| compound | space group | method | result |
|---|---|---|---|
| orthorhombic BaRh$_2$Sb$_2$ | Pnma, orthorhombic | r²SCAN+rVV10 | D$_{calc}$ 7.95 g/cm3; E$_{hull}$ (compound itself excluded from the hull) -45 meV per atom; cohesive energy (E$_{coh}$) 4.70 eV/atom; N(E$_F$) 0.27 per eV per atom |
| orthorhombic Zr$_3$RuOs$_2$B$_3$ | Pmma, orthorhombic | r²SCAN | bulk modulus K 248 GPa |
| rhombohedral CsCuCd$_2$Ga$_6$Sn$_8$Te$_8$ | R$\bar{3}$m, rhombohedral | a learned potential, on slabs that it relaxed and DFT didn't | weighted surface energy ⟨γ⟩ from the Wulff construction (slabs optimised with an ML potential, not with DFT) 0.22 J/m^2; Wulff area fraction of the main facet family from slabs relaxed with a machine-learning potential but not with DFT 62 %; flatness of the equilibrium crystal shape from slabs relaxed with a machine-learning potential rather than DFT 3.05; elongation of the equilibrium crystal shape from slabs relaxed with a machine-learned potential rather than DFT 1; Wulff particle sphericity Ψ (surface slabs relaxed by a machine-learning force field, not DFT) 0.73 |
| monoclinic Y$_3$TaN$_4$ | C2/m, monoclinic | r²SCAN | net magnetic moment μ 0.00 μ_B/atom |
| orthorhombic W$_2$Mo$_2$C$_3$ (141) surface | Pmn2$_1$, orthorhombic | r²SCAN | E$_{surf}$ 3.27 J/m^2 |
| orthorhombic Ni$_3$Pt$_6$InSn$_2$Sb$_6$ | Cmcm, orthorhombic | r²SCAN | formation energy from the elements -0.46 eV/atom |
| tetragonal Na$_4$UO$_5$ | I4/m, tetragonal | r²SCAN | computed energy gap 2.40 eV |
| rhombohedral KSmTe$_2$ | R$\bar{3}$m, rhombohedral | r²SCAN+rVV10 | atomic volume 36.0 Å3/atom |